amorphous Si66B34 oxynitride with 60% N; r2SCAN+rVV10 (remark: a learned potential made the glass); harmonic specific heat at 100 K: 0.201 kJ/(kg K); harmonic specific heat at 150 K: 0.356 kJ/(kg K); harmonic specific heat at 200 K: 0.499 kJ/(kg K); harmonic specific heat at 250 K: 0.628 kJ/(kg K); harmonic specific heat at room temperature: 0.739 kJ/(kg K); harmonic specific heat at 400 K: 0.914 kJ/(kg K)
glassy B₁₂Ni₅₄Si₃₄; DFT-r2SCAN (remark: a learned potential made the glass); harmonic specific heat at 500 K: 0.551 kJ/(kg K); harmonic specific heat at 600 K: 0.561 kJ/(kg K)
glassy In₀.₇₅Zn₀.₁₃Ge₀.₁₂O₁.₄₉₅; r2SCAN+rVV10 (remark: a learned potential made the glass); harmonic specific heat at 100 K: 0.176 kJ/(kg K); harmonic specific heat at 150 K: 0.253 kJ/(kg K); harmonic specific heat at 200 K: 0.311 kJ/(kg K); harmonic specific heat at 250 K: 0.354 kJ/(kg K); harmonic specific heat at room temperature: 0.384 kJ/(kg K); harmonic specific heat at 400 K: 0.422 kJ/(kg K)
glassy Ge₀.₈₉Ti₀.₁₁O₂; r2SCAN+rVV10 (remark: a learned potential made the glass); harmonic specific heat at 500 K: 0.628 kJ/(kg K); harmonic specific heat at 600 K: 0.656 kJ/(kg K)
melt-quenched amorphous Ir₁₈Ni₆₄P₁₈; DFT-r2SCAN (remark: a learned potential made the glass); harmonic specific heat at 100 K: 0.177 kJ/(kg K); harmonic specific heat at 150 K: 0.234 kJ/(kg K); harmonic specific heat at 200 K: 0.264 kJ/(kg K); harmonic specific heat at 250 K: 0.282 kJ/(kg K); harmonic specific heat at room temperature: 0.293 kJ/(kg K); harmonic specific heat at 400 K: 0.304 kJ/(kg K)
glassy Hf₀.₆La₀.₄OxNy (N/(N+O) = 0.46); r2SCAN+rVV10 (remark: a learned potential made the glass); harmonic specific heat at 100 K: 0.129 kJ/(kg K); harmonic specific heat at 150 K: 0.180 kJ/(kg K); harmonic specific heat at 200 K: 0.217 kJ/(kg K); harmonic specific heat at 250 K: 0.245 kJ/(kg K); harmonic specific heat at room temperature: 0.265 kJ/(kg K); harmonic specific heat at 400 K: 0.289 kJ/(kg K)
glassy Ta₀.₅₄Zr₀.₄₆O₂.₂₇; r2SCAN+rVV10 (remark: a learned potential made the glass); harmonic specific heat at 500 K: 0.410 kJ/(kg K); harmonic specific heat at 600 K: 0.424 kJ/(kg K)
glassy (Na₂O)₀.₁₄₇(K₂O)₀.₁₆₂(BaO)₀.₁₈₄(P₂O₅)₀.₅₀₇; r2SCAN+rVV10 (remark: a learned potential made the glass); harmonic specific heat at 500 K: 0.795 kJ/(kg K); harmonic specific heat at 600 K: 0.836 kJ/(kg K)
glassy Ge₂₈Sb₁₉Se₂₇Te₂₆; r2SCAN+rVV10 (remark: a learned potential made the glass); harmonic specific heat at 100 K: 0.196 kJ/(kg K); harmonic specific heat at 150 K: 0.224 kJ/(kg K); harmonic specific heat at 200 K: 0.236 kJ/(kg K); harmonic specific heat at 250 K: 0.242 kJ/(kg K); harmonic specific heat at room temperature: 0.246 kJ/(kg K); harmonic specific heat at 400 K: 0.249 kJ/(kg K)
glassy In₀.₆Ga₀.₃₅Sn₀.₀₅O₁.₅₂₅; r2SCAN+rVV10 (remark: a learned potential made the glass); harmonic specific heat at 100 K: 0.174 kJ/(kg K); harmonic specific heat at 150 K: 0.254 kJ/(kg K); harmonic specific heat at 200 K: 0.316 kJ/(kg K); harmonic specific heat at 250 K: 0.362 kJ/(kg K); harmonic specific heat at room temperature: 0.395 kJ/(kg K); harmonic specific heat at 400 K: 0.437 kJ/(kg K)
glassy In₀.₈₄Zn₀.₁₆O₁.₄₂; r2SCAN+rVV10 (remark: a learned potential made the glass); harmonic specific heat at 100 K: 0.173 kJ/(kg K); harmonic specific heat at 150 K: 0.248 kJ/(kg K); harmonic specific heat at 200 K: 0.304 kJ/(kg K); harmonic specific heat at 250 K: 0.345 kJ/(kg K); harmonic specific heat at room temperature: 0.373 kJ/(kg K); harmonic specific heat at 400 K: 0.407 kJ/(kg K)
glassy Si₀.₇₈Y₀.₂₂OxNy (N/(N+O) = 0.73); r2SCAN+rVV10 (remark: a learned potential made the glass); harmonic specific heat at 100 K: 0.179 kJ/(kg K); harmonic specific heat at 150 K: 0.303 kJ/(kg K); harmonic specific heat at 200 K: 0.412 kJ/(kg K); harmonic specific heat at 250 K: 0.505 kJ/(kg K); harmonic specific heat at room temperature: 0.582 kJ/(kg K); harmonic specific heat at 400 K: 0.696 kJ/(kg K)